Simulation summary

Task: estimate the HSEsol result for orthorhombic Pb₃Au₆Nb₂Ta (space group #65) (in the unit cell of TaNb₂Au₆Ga₃).
Answer: average DOS within approximately ±0.4 eV of the Fermi level 0.371 states/eV per atom

Q: What does DFT (r2SCAN) give for SnSi4Ge2C (space group Pm)?
A: The average DOS within approximately ±0.4 eV of the Fermi level is 0.123 states/eV per atom, the highest Gamma-point phonon wavenumber of the calculated cell is 747.2 cm^-1 and the mixing energy relative to SnSi₆C and SnGe₆C in the Pm structure is -5.665 meV atom⁻¹.

Q: What does PBEsol+SOC give for monoclinic CuMnNi₂ (space group #15) (remark: not the ground state)?
A: The average DOS within approximately ±0.4 eV of the Fermi level is 0.995 states/eV per atom, the max. atomic spin moment m_s is 3.328 μB and the max. abs. orbital moment on a single atom is 0.042 μB.

Q: What does optB86b-vdW give for trigonal ordered ZrPtSe₃.₅Te₀.₅ (space group #156) (uniaxial [1-100] strain of +1%)?
A: The average DOS within approximately ±0.4 eV of the Fermi level is 0.270 states/eV per atom.

Q: What does DFT-PBEsol give for tetragonal YLaMg (space group #107) (+2.25% shear deformation between [110] and [001])?
A: The average DOS within approximately ±0.4 eV of the Fermi level is 1.173 states/eV per atom, the strain energy E_s is 1.820 meV atom⁻¹ and the shear stress is 0.876 GPa.

Q: What does hybrid DFT (HSE06) give for rhombohedral Sn₃Ni₂Cu₄Sb₃ (space group #155) (+3% (11-20) biaxial strain, out-of-plane dimension fixed)?
A: The average DOS within approximately ±0.4 eV of the Fermi level is 0.350 states/eV per atom, the strain energy E_s is 19.09 meV atom⁻¹ and the average of the two in-plane principal stresses (tension taken as positive) is 5.118 GPa.

Task: estimate the DFT (LDA) result for triclinic AgNbTaCl₁₂ (space group #1) (remark: doubtful: the average over energy may be far from the value at the Fermi level itself, and can even change the other way).
Answer: average DOS within approximately ±0.4 eV of the Fermi level 0.216 states/eV per atom

Task: estimate the WC result for tetragonal AlPd₃ (space group #140).
Answer: average DOS within approximately ±0.4 eV of the Fermi level 0.573 states/eV per atom

Task: estimate the DFT (r2SCAN) result for hexagonal HfS (space group #194).
Answer: average DOS within approximately ±0.4 eV of the Fermi level 0.319 states/eV per atom

Task: estimate the DFT-PBEsol result for tetragonal InZnNi₂Pt₂Sc₂ (space group #115).
Answer: average DOS within approximately ±0.4 eV of the Fermi level 0.590 states/eV per atom and highest Gamma-point phonon wavenumber of the calculated cell 282.4 cm^-1

Task: estimate the SCAN result for tetragonal SnAlRu₂ (space group #123).
Answer: average DOS within approximately ±0.4 eV of the Fermi level 0.463 states/eV per atom

Q: What does TM give for orthorhombic ZnFe₃ (space group #65) (remark: doubtful)?
A: The average DOS within approximately ±0.4 eV of the Fermi level is 0.780 states/eV per atom, the spin polarization ratio near the Fermi energy is 2.57 % and the max. atomic spin moment m_s is 1.981 μB.

Q: What does hybrid DFT (HSE06) give for orthorhombic Al₂Cu₂PtAg₃ (space group #69)?
A: The average DOS within approximately ±0.4 eV of the Fermi level is 0.266 states/eV per atom and the highest Gamma-point phonon wavenumber of the calculated cell is 262.3 cm^-1.

Task: estimate the DFT-PBEsol result for tetragonal TiTa₂C₃ (space group #129).
Answer: average DOS within approximately ±0.4 eV of the Fermi level 0.288 states/eV per atom

Task: estimate the mTASK result for Al3N2As (space group P63mc) (on the lattice of Ga3N2As).
Answer: average DOS within approximately ±0.4 eV of the Fermi level 0.056 states/eV per atom

Q: What does DFT (r2SCAN) give for trigonal Zr₆CN₅ (space group #162) (in the unit cell of Nb₆CN₅)?
A: The average DOS within approximately ±0.4 eV of the Fermi level is 0.273 states/eV per atom.